Simulation summary

CaLaGe₃ in Cmcm, (111) face; r²SCAN; surface energy σ 0.6 J m-2
Na4LiCu5O6F2 in P21/m, (001) surface; r²SCAN; surface energy σ 0.3 J m-2
iron monoaluminide in R3̄m, (101̄0) face; r²SCAN; surface energy σ 2.0 J m-2
ReSiB in I4mm, (102) face; r²SCAN; surface energy σ 2.6 J m-2
2H-tungsten sulfoselenide in P6₃mc, (0001) face; r2SCAN+rVV10; surface energy σ 0.2 J m-2
Ni2Pt3 in P4/m, (111) surface; r²SCAN; surface energy σ 1.9 J m-2
omeiite (OsAs₂), (110) face; r²SCAN; surface energy σ 1.7 J m-2
Hf₈N in Pnnm, (110) face; r²SCAN; surface energy σ 2.3 J m-2
Ni₂Ga₂Al in P3̄m1, (112̄0) face, non-spin-polarized; PBEsol; surface energy σ 1.6 J m-2
gallium(III) sulfide in Imm2, (130) face; r²SCAN; surface energy σ 0.5 J m-2
Ba₃CaH₂S₃ in P4/mmm, (110) face; r²SCAN; surface energy σ 0.4 J m-2
ordered In₀.₇₅Ga₀.₂₅N in Pmn2₁, (010) face; r²SCAN; surface energy σ 1.5 J m-2
SnSb₃S₃Br₅ in P1, (100) face; r2SCAN+rVV10; surface energy σ 0.2 J m-2
NbWB in Fmmm, (111) face; r²SCAN; surface energy σ 3.2 J m-2
sodium dititanate in Ima2, (100) face; r²SCAN; surface energy σ 1.0 J m-2
FeIrGaGe in F-43m, (111) surface; r²SCAN; surface energy σ 0.9 J m-2
LuMnB₂ in Pnma, (100) face; r²SCAN; surface energy σ 2.3 J m-2
BaPdPt₂ in P6₃/mmc, (0001) face; r²SCAN; surface energy σ 0.8 J m-2
barium nickel tantalate in P3̄m1, (112̄1) face; r2SCAN+U; surface energy σ 1.2 J m-2
MgTlAs in P2₁/m, (001) face; r²SCAN; surface energy σ 0.3 J m-2
BaZnO2 in P3121, (0001) surface; r²SCAN; surface energy σ 0.9 J m-2
scandium oxide in R3̄c, (0001) face; r²SCAN; surface energy σ 1.7 J m-2
Li7BiS2 in Pnma, (110) surface; r2SCAN+rVV10; surface energy σ 0.7 J m-2
CdSe₃I₂ in P1̄, (12̄2) face; r²SCAN (remark: perhaps lowered by a distortion); surface energy σ 0.1 J m-2
AuAlS₂ in R3̄m, (011̄2) face; r2SCAN+rVV10; surface energy σ 0.6 J m-2
HgSiSe₃ in Pnma, (010) face; r²SCAN; surface energy σ 0.3 J m-2
YNi2Zn3 in P6/mmm, (20-21) surface, no spin; r²SCAN; surface energy σ 1.5 J m-2
Hg₈GaGe₂AsTe₁₆ in P4̄, (102) face; r2SCAN+rVV10 (remark: perhaps lowered by a distortion); surface energy σ 0.3 J m-2
Ba₁₆AgHf₃O₂₄ in P1̄, (101̄) face; r²SCAN; surface energy σ 0.7 J m-2
Ba10V6O25 in P-6, (0001) surface; r2SCAN+rVV10 (remark: may be polar); surface energy σ 1.0 J m-2
Y₂ZnTe₄ in Pnma, (201) face; r²SCAN; surface energy σ 0.5 J m-2
PdGe64 in R-3m, (10-11) surface; r²SCAN; surface energy σ 1.0 J m-2